According to DFT-PBE, monoclinic GeSi₅ (P2/m, No. 10) has a volume of 21 Å³/atom.